Relaxed structures from a DFT study of these cases:
- the reaction Hf(CH3COO)* + Cl* + CH3COOH(g) → Hf(CH3COO)2* + HCl(g) at a top Hf atom (originally bonded to 4 O and 3 Cl) on chlorinated monoclinic HfO2(-111), with 9.2 Cl per nm²
- the reaction Hf(CH3COO)2* + 2 Cl* → Hf vacancy + HfCl2(CH3COO)2(g) at a top Hf atom (originally bonded to 4 O and 3 Cl) on chlorinated monoclinic HfO2(-111), with 9.2 Cl per nm²
- the reaction Hf* + 4 Cl* → Hf vacancy + HfCl4(g) at a top Hf atom (originally bonded to 4 O and 3 Cl) on chlorinated monoclinic HfO2(-111), with 9.2 Cl per nm²
- the reaction Hf* + 4 Cl* + 2 CH3COOH(g) → Hf vacancy + HfCl2(CH3COO)2(g) + 2 HCl(g) at a top Hf atom (originally bonded to 4 O and 3 Cl) on chlorinated monoclinic HfO2(-111), with 9.2 Cl per nm²
- a top Hf atom (originally bonded to 4 O and 3 Cl) carrying 1 CH3COO (the surface has 1 Cl fewer) on chlorinated monoclinic HfO2(-111), with 9.2 Cl per nm²
- a top Hf atom (originally bonded to 4 O and 3 Cl) carrying 2 CH3COO (the surface has 2 Cl fewer) on chlorinated monoclinic HfO2(-111), with 9.2 Cl per nm²

They can include metastable forms and reference structures, such as a clean host or a free molecule. Learned potentials proposed many of the starting structures, and made any amorphous part.

A slab (4 C, 22 Cl, 6 H, 36 Hf and 64 O atoms), relaxed in r2SCAN+rVV10 with the first 42 atoms held:
132
Lattice="11.8704 0 0 -4.9449 11.0328 0 0 0 30" pbc="T T F"
Cl 4.511 2.11 6
Cl -1.092 5.788 6.001
Cl 5.171 9.465 6
Cl -0.351 2.509 6.469
Cl 5.913 6.187 6.468
Cl 0.31 9.863 6.469
Cl 7.944 3.608 6.684
Cl 2.34 7.286 6.684
Cl -3.265 10.963 6.684
Cl 7.888 0.628 6.99
Cl 2.283 4.305 6.99
Cl -3.322 7.982 6.99
O 10.39 0.469 8.192
Hf 9.594 2.335 8.177
O 4.785 4.146 8.191
Hf 3.989 6.012 8.177
O -0.821 7.824 8.192
Hf -1.616 9.69 8.177
Hf 3.752 2.41 8.281
Hf -1.853 6.087 8.281
Hf 4.413 9.765 8.281
O 4.139 0.48 8.472
O -1.466 4.158 8.473
O 4.799 7.835 8.473
Hf 6.124 0.074 8.667
Hf 0.519 3.752 8.666
Hf 6.784 7.429 8.666
O 1.78 2.051 8.759
O 8.045 5.729 8.76
O 2.44 9.406 8.759
Hf 0.452 0.42 8.874
Hf 6.717 4.098 8.874
Hf 1.112 7.775 8.874
O 5.896 2.092 9.122
O 0.29 5.77 9.121
O 6.556 9.447 9.121
O -0.585 2.196 9.509
O 5.681 5.873 9.509
O 0.076 9.551 9.509
O 8.383 2.891 9.671
O 2.777 6.569 9.671
O -2.828 10.246 9.671
O 3.771 2.923 10.384
O -1.877 6.592 10.405
O 4.449 10.291 10.405
O 6.631 0.201 10.746
O 1.007 3.848 10.732
O 7.285 7.55 10.752
O 0.242 0.283 11.005
O 6.501 3.971 10.976
O 0.881 7.647 10.991
Hf 5.449 2.019 11.272
Hf -0.192 5.705 11.269
Hf 6.117 9.37 11.293
O 4.846 7.768 11.383
O 4.202 0.405 11.472
O -1.422 4.089 11.486
Hf -0.263 2.31 11.623
Hf 5.98 5.974 11.554
Hf 0.391 9.658 11.627
Hf 8.523 3.488 11.706
Hf 2.922 7.19 11.689
Hf -2.672 10.82 11.683
O 9.677 1.694 11.839
O 4.063 5.378 11.841
O -1.554 9.042 11.821
Hf 8.423 0.065 11.975
Hf 2.839 3.748 11.979
Hf -2.78 7.408 12.031
O 1.785 1.834 12.323
O 2.439 9.215 12.255
O 7.925 5.534 12.386
O 1.585 5.558 12.437
O 7.261 1.931 12.499
O -3.96 9.259 12.562
O 4.519 2.839 12.859
O -1.108 6.536 12.911
O 5.155 10.122 12.937
O -0.128 2.803 13.63
O 0.485 10.057 13.635
O 3.001 7.282 13.73
O 8.847 3.631 13.808
O -2.34 10.964 13.782
Cl 5.755 6.761 13.946
O 3.068 10.981 14.144
O 2.613 3.825 14.166
O -3.216 7.337 14.222
Hf 1.485 1.675 14.422
Hf 2.168 9.025 14.42
Hf 1.819 5.74 14.47
O 0.216 0.073 14.611
Hf 7.625 2.001 14.593
O 6.465 3.835 14.589
Hf 7.796 5.366 14.579
Hf -3.401 9.375 14.635
O 9.727 1.566 14.842
O 5.71 1.412 14.924
Hf 5.127 10.687 14.935
Hf 4.564 3.152 14.974
O 0.04 5.093 15.007
O 0.859 7.527 14.95
O -1.465 8.953 14.963
Hf -1.354 3.526 15.118
Hf -1.126 6.931 15.095
Hf -0.652 10.904 15.143
O 3.268 1.667 15.369
O -2.336 5.282 15.526
O 3.83 9.027 15.73
Cl 6.656 8.75 16.24
Cl 3.479 5.707 16.327
O 6.977 5.824 16.491
Cl 0.435 2.565 16.635
Cl 1.093 10.045 16.679
Cl 8.433 2.883 16.866
Cl -2.627 10.542 16.893
O 10.163 0.174 17.038
Cl 5.005 3.181 17.386
Hf 4.289 7.997 17.368
Cl -1.139 7.166 17.501
C 6.734 6.018 17.7
O 5.7 6.697 18.06
C 5.239 10.781 18.211
H 8.641 5.455 18.427
O 4.879 9.584 18.508
C 7.611 5.494 18.774
Cl 2.453 7.703 18.753
H 7.275 4.477 18.994
H 10.318 1.647 19.135
H -0.111 0.652 19.247
C 10.667 0.63 19.305
H 7.513 6.101 19.671
H 10.364 0.255 20.278

A molecule (4 C, 2 Cl, 6 H, 1 Hf and 4 O atoms), relaxed in r2SCAN+rVV10:
17
pbc="F F F"
Hf 0.266 -1.51 -0.44
Cl 2.31 -2.591 -0.773
Cl -1.315 -3.166 -0.908
O -0.009 -1.424 1.653
C 0.705 -0.357 1.782
C 0.874 0.266 3.118
O 1.221 0.126 0.736
H 1.685 0.987 3.106
H 1.037 -0.505 3.869
H -0.059 0.776 3.372
O 0.303 -0.261 -2.141
C -0.711 0.436 -1.751
C -1.194 1.566 -2.582
O -1.245 0.119 -0.652
H -0.422 2.338 -2.597
H -1.329 1.229 -3.609
H -2.118 1.972 -2.181

A molecule (4 C, 2 Cl, 6 H, 1 Hf and 4 O atoms), relaxed in r2SCAN+rVV10:
17
pbc="F F F"
Hf -0.464 -0.773 -0.127
Cl -0.228 -1.684 -2.273
Cl -1.676 -1.498 1.742
O -0.683 1.324 -0.306
C -1.896 1.235 -0.74
C -2.654 2.464 -1.079
O -2.382 0.077 -0.859
H -2.663 3.128 -0.214
H -2.131 2.99 -1.88
H -3.665 2.219 -1.387
O 1.425 -0.077 0.525
C 1.874 -1.268 0.74
C 3.255 -1.459 1.247
O 1.094 -2.23 0.501
H 3.955 -1.004 0.545
H 3.363 -0.929 2.193
H 3.476 -2.515 1.373
